HSE06 predicts that a (110) slab of SrV₃O₇ [Pnma, No. 62] (top layer O, then V, from the bulk band edges) has a conduction band minimum below the vacuum level of 2.7 eV.